Computed values

formula & system & functional & remark & result \\
\hline
amorphous HfSiO$_4$ network & one He atom & r2SCAN on r2SCAN+rVV10 geometries & not checked against measurements; a learned potential made the glass & barrier to permeation (highest point of the easiest path through the glass, relative to the free gas, median over 5 cells) 0.53 eV; barrier to diffusion (highest point of the easiest path through the glass, relative to the lowest site, median over 5 cells) 0.51 eV \\
Si$_{36}$O$_{75}$H$_6$ model of amorphous SiO$_2$ with a 1:6 OH-to-Si ratio & one Xe atom & rev-vdW-DF2 on r2SCAN+rVV10 geometries & not checked against measurements; the glass is a bond-switching model & barrier to permeation (highest point of the easiest path through the glass, relative to the free gas, median over 5 cells) 1.85 eV; barrier to diffusion (highest point of the easiest path through the glass, relative to the lowest site, median over 5 cells) 2.22 eV \\
amorphous Si$_4$O$_5$N$_2$ network & one H2O molecule, at one cell's bottleneck, in a ring of 9 Si, 2 N and 7 O atoms, centred 2.12 Å from the nearest atom of the undisturbed glass, closest contact O to Si 2.03 Å & r2SCAN on r2SCAN+rVV10 geometries & not checked against measurements; a learned potential made the glass; for the intact gas, which may also react with the glass; a lower path may be missing; the top is approximate, as no saddle converged & barrier to permeation (highest point of the easiest path through the glass, relative to the free gas) 0.28 eV; barrier to diffusion (highest point of the easiest path through the glass, relative to the lowest site) 1.21 eV \\
hydrogenated amorphous silicon carbonitride (a-SiCN:H, 21 at.% H, Si$_{46}$N$_{32}$C$_{26}$H$_{28}$ cell) & one Xe atom & rev-vdW-DF2 on r2SCAN+rVV10 geometries & not checked against measurements; the glass is a bond-switching model; in some cells counted from a lower form of the glass, or the gas only turns or shifts at the saddle & barrier to permeation (highest point of the easiest path through the glass, relative to the free gas, median over 5 cells) 4.54 eV; barrier to diffusion (highest point of the easiest path through the glass, relative to the lowest site, median over 5 cells) 4.23 eV \\